Computed values

formula, space group, method, frequency of the strongest IR mode [1/cm], intensity of the strongest IR band [km/mol], total intensity of the IR-active modes [km/mol], "ωLO,max [1/cm]"
SrCa3Si2, Pmc21, DFT-r2SCAN, 194, 929, 4172, 294
triclinic CaWON2, #1, DFT-r2SCAN, 742, 1574, 12617, 1074
orthorhombic BaNb2O6, #55, DFT-r2SCAN, 138, 3207, 15889, 845
monoclinic Ga2Se2S, #9, DFT-r2SCAN, 333, 321, 1269, 367
trigonal BaPdWO6, #149, DFT-r2SCAN, 473, 5346, 8329, 687
Cu3Mg2SbO6, R-3c, DFT-r2SCAN, 651, 2022, 5733, 774
Ag3InF8, P1, PBEsol+U, 387, 307, 2235, 495
Sr3AlSbO7, I4mm, DFT-r2SCAN, 372, 1756, 8842, 871
BaSi7N10, Pc, DFT-r2SCAN, 789, 2364, 22526, 1227
orthorhombic CsAuF4, #71, DFT-r2SCAN, 576, 318, 808, 627
triclinic FeSc2TiO6, #1, r2SCAN+U and HSE06, 282, 1477, 12325, 768
triclinic Sr2(Se2O5)(SeO3), #2, DFT-r2SCAN, 540, 782, 6224, 921
orthorhombic La2WO6, #19, DFT-r2SCAN, 323, 1207, 10654, 819
Fe(H2PO4)2·2H2O, P21/c, r2SCAN+U+rVV10 and HSE06, 3050, 5123, 27433, 3411
orthorhombic Sr(OH)2·H2O, #26, r2SCAN+rVV10 and r2SCAN, 2875, 2401, 6380, 3778
NH4FeBr3, P1, r2SCAN+U+rVV10 and HSE06, 3268, 687, 5106, 3447